Simulation summary

- CsRbIrF6 in P312: r2SCAN size of the Rb NMR quadrupolar coupling C_Q 20.6 MHz, highest ν_NQR(Rb) 10.3 MHz, principal EFG component V_zz at the F site 16.6 ×10²¹ V/m², EFG asymmetry (F) 0.22
- La2Pd6SbP in Pmmn: r2SCAN size of the Sb NMR quadrupolar coupling C_Q 83.0 MHz, highest ν_NQR(Sb) 22.0 MHz, principal EFG component V_zz at the P site 0.86 ×10²¹ V/m², EFG asymmetry (P) 0.97
- sodium manganese titanium sulfide (Na2MnTiS4) in P2/m: r2SCAN size of the Ti NMR quadrupolar coupling C_Q 5.35 MHz, highest ν_NQR(Ti) 1.05 MHz
- B1 Ni1 O5 Rh1 in P-1: r2SCAN+U size of the B NMR quadrupolar coupling C_Q 0.182 MHz, highest ν_NQR(B) 0.098 MHz
- francium silver oxide (FrAgO) in I4/mmm: r2SCAN+rVV10 size of the O NMR quadrupolar coupling C_Q 5.47 MHz, highest ν_NQR(O) 1.63 MHz
- rubidium gadolinium yttrium selenide (Rb2GdYSe4) in P-3m1: r2SCAN+rVV10 size of the Gd NMR quadrupolar coupling C_Q 82.1 MHz, highest ν_NQR(Gd) 41.0 MHz, principal EFG component V_zz at the Y site 1.46 ×10²¹ V/m², EFG asymmetry (Y) 0.00
- C7H8N2OS in P21/c: r2SCAN+rVV10 size of the S NMR quadrupolar coupling C_Q 28.9 MHz, highest ν_NQR(S) 16.4 MHz
- nickel cobalt telluride (NiCo2Te6) in P-31m: r2SCAN+rVV10 size of the Co NMR quadrupolar coupling C_Q 20.6 MHz, highest ν_NQR(Co) 4.42 MHz, principal EFG component V_zz at the Te site 12.4 ×10²¹ V/m², EFG asymmetry (Te) 0.25
- intermetallic MgPdAu4 in C2/m: r2SCAN size of the Pd NMR quadrupolar coupling C_Q 86.1 MHz, highest ν_NQR(Pd) 25.3 MHz
- Cl4 K1 Sb1 in C2/c: r2SCAN+rVV10 size of the Sb NMR quadrupolar coupling C_Q 243 MHz, highest ν_NQR(Sb) 72.3 MHz
- potassium bismuth zinc selenide (KBiZnSe3) in P21/m: r2SCAN+rVV10 size of the Bi NMR quadrupolar coupling C_Q 97.7 MHz, highest ν_NQR(Bi) 16.1 MHz, principal EFG component V_zz at the Zn site -1.85 ×10²¹ V/m², EFG asymmetry (Zn) 0.54, size of the Zn NMR quadrupolar coupling C_Q 5.46 MHz, highest ν_NQR(Zn) 1.56 MHz
- tetragonal Mo2B in I4/mcm: r2SCAN size of the B NMR quadrupolar coupling C_Q 1.18 MHz, highest ν_NQR(B) 0.590 MHz
- lanthanum scandium boride (LaScB12) in P4/mmm: r2SCAN size of the Sc NMR quadrupolar coupling C_Q 1.65 MHz, highest ν_NQR(Sc) 0.353 MHz
- intermetallic Hf2Ru3Ga in P4/mmm: r2SCAN size of the Ga NMR quadrupolar coupling C_Q 14.3 MHz, highest ν_NQR(Ga) 7.17 MHz
- SrCa2IrO5 in Immm: r2SCAN size of the Ca NMR quadrupolar coupling C_Q 1.85 MHz, highest ν_NQR(Ca) 0.367 MHz
- Sc2ZrZn9 in R-3m: r2SCAN size of the Zr NMR quadrupolar coupling C_Q 4.26 MHz, highest ν_NQR(Zr) 1.21 MHz